Simulation summary

crystal & symmetry & theory & result \\
\hline
Tl3NbS4 & I-43m & r²SCAN+rVV10 & average Bader volume of Tl 29.2 Å3; average Bader volume of Nb 14.2 Å3; average Bader volume of S 30.2 Å3 \\
Hf6MoAl & I4/mmm & r2SCAN & average Bader volume of Hf 19.8 Å3; average Bader volume of Mo 23.9 Å3; average Bader volume of Al 19.5 Å3 \\
Cs2AgPdBr5 & P4/mmm & r²SCAN+rVV10 & average Bader volume of Cs 38.2 Å3; average Bader volume of Ag 19.2 Å3; average Bader volume of Pd 24.7 Å3; average Bader volume of Br 35.1 Å3 \\
Zn3Ga13 & Cm & r2SCAN & average Bader volume of Zn 15.6 Å3; average Bader volume of Ga 18.0 Å3 \\
Ag2RhGa & P4/mmm & r2SCAN & average Bader volume of Ag 15.7 Å3; average Bader volume of Rh 17.4 Å3; average Bader volume of Ga 13.3 Å3 \\
La3Re2O10 & C2/m & r2SCAN & average Bader volume of La 17.9 Å3; average Bader volume of Re 9.4 Å3; average Bader volume of O 12.8 Å3 \\
Sc8NiGa3 & P63mc & r2SCAN & average Bader volume of Sc 13.4 Å3; average Bader volume of Ni 31.9 Å3; average Bader volume of Ga 34.0 Å3 \\
TaCoAs & Pnma & r2SCAN & average Bader volume of Ta 14.0 Å3; average Bader volume of Co 11.3 Å3; average Bader volume of As 16.0 Å3 \\
C13H10FNO & P21 & r²SCAN+rVV10 & average Bader volume of C 10.3 Å3; average Bader volume of H 5.9 Å3; average Bader volume of O 17.4 Å3; average Bader volume of N 13.4 Å3; average Bader volume of F 15.0 Å3 \\
Mg5Tl2 & Ibam & r2SCAN & average Bader volume of Mg 9.4 Å3; average Bader volume of Tl 56.9 Å3 \\
ZrGe2O6 & P-31m & r2SCAN & average Bader volume of Zr 10.3 Å3; average Bader volume of Ge 5.9 Å3; average Bader volume of O 12.0 Å3 \\
LaSn5 & Immm & r2SCAN & average Bader volume of La 24.9 Å3; average Bader volume of Sn 29.1 Å3 \\
CsSrRhO3 & C2/m & r2SCAN & average Bader volume of Cs 32.1 Å3; average Bader volume of Sr 16.6 Å3; average Bader volume of Rh 16.8 Å3; average Bader volume of O 14.3 Å3 \\
Sr2ScO4 & I4/mmm & r2SCAN & average Bader volume of Sr 17.3 Å3; average Bader volume of Sc 7.8 Å3; average Bader volume of O 15.7 Å3 \\
LaYPtAu & Amm2 & r2SCAN & average Bader volume of La 21.8 Å3; average Bader volume of Y 16.4 Å3; average Bader volume of Pt 31.1 Å3; average Bader volume of Au 29.6 Å3 \\
K3YPu2O9 & C2 & r²SCAN+U & average Bader volume of K 18.2 Å3; average Bader volume of Y 12.6 Å3; average Bader volume of Pu 13.9 Å3; average Bader volume of O 15.3 Å3 \\
AlSnS2 & P3m1 & r²SCAN+rVV10 & average Bader volume of Al 4.4 Å3; average Bader volume of Sn 27.6 Å3; average Bader volume of S 25.4 Å3 \\
KGdP4O12 & P21/c & r2SCAN & average Bader volume of K 21.4 Å3; average Bader volume of Gd 14.0 Å3; average Bader volume of P 2.9 Å3; average Bader volume of O 15.9 Å3 \\
YNi3Si3 & I4/mmm & r2SCAN & average Bader volume of Y 14.3 Å3; average Bader volume of Ni 13.4 Å3; average Bader volume of Si 13.5 Å3 \\
SnTaS3 & Pnma & r²SCAN+rVV10 & average Bader volume of Sn 22.7 Å3; average Bader volume of Ta 12.5 Å3; average Bader volume of S 24.2 Å3 \\
GdFe(CN)6·4H2O & Cmcm & r²SCAN+rVV10 & average Bader volume of Gd 14.2 Å3; average Bader volume of Fe 7.7 Å3; average Bader volume of C 10.8 Å3; average Bader volume of O 19.2 Å3; average Bader volume of N 20.1 Å3; average Bader volume of H 2.1 Å3 \\
LiRaFeF6 & P312 & r²SCAN+U & average Bader volume of Li 3.0 Å3; average Bader volume of Ra 30.0 Å3; average Bader volume of Fe 7.3 Å3; average Bader volume of F 16.0 Å3 \\
La2YAgS5 & Cmc21 & r2SCAN & average Bader volume of Ag 19.5 Å3; average Bader volume of La 21.1 Å3; average Bader volume of Y 14.4 Å3; average Bader volume of S 26.3 Å3 \\
Sr8Pd2Ga & Cm & r2SCAN & average Bader volume of Sr 31.9 Å3; average Bader volume of Pd 59.9 Å3; average Bader volume of Ga 63.2 Å3 \\